Simulation summary

Ti3Sn7O20 [Cmmm], N on O's site, site 4h at 0.19 0 0.5; r²SCAN with HSE06 band edges; zero-phonon line for hole capture in charge state -1: 1.99 eV; lattice relaxation energy for hole capture by the -1 charge state: 0.89 eV; mean phonon energy of the q → q + 1 hole-capture transition with q = -1: 59 meV; lower-bound Huang-Rhys factor for capture of a hole by the defect with charge -1: 15.0; classical barrier ΔE_b for non-radiative hole capture in the -1 charge state: 0.34 eV; E_em (radiative h⁺ capture, initial charge -1): 1.10 eV
(10-11)-oriented BaSrCaMgSi2O8 surface [No. 156], top layer half a layer of Mg, then SrO2 and, on the other side, top layer half a layer of Mg, then CaO2; DFT (r2SCAN); mean specific surface energy: 1.26 J/m^2; directionally averaged mean tensile surface stress f: 0.2 N/m
cesium sodium hexacyanocobaltate(III) [No. 14], (10-1) face, top layer N, then N, C and C; DFT (r2SCAN); out-of-plane displacement of outer nitrogen atoms (positive away from the slab centre): -0.16 Å
ZnNbO3F [C2/m], (100) surface, ending in O over Zn, from the bulk band edges; DFT (r2SCAN); E_vac − E_CBM: 3.28 eV